First-principles data

When an N atom (in C8H25HfN4; bonded to H, 2 C and Hf; donating an H bond to O) of reacted Hf(NMe2)4 (turned into C8H25HfN4 (with H from the slab, on N and O)) on monoclinic HfO₂(001) after amination, with bridge-bonded NH₂ at 3.8 nm⁻² and bridge-bonded OH at 3.8 nm⁻² (adsorbate coverage of 0.95 per nm²) is calculated with r2SCAN ΔSCF on r2SCAN+rVV10 geometries (remark: its lab check passed, but had no case like this; the surface is metastable, as it has a lower form; other products may be lower), the BE(N 1s) relative to E_vac of the surface prior to adsorption (single-line experimental calibration) is 403.96 eV.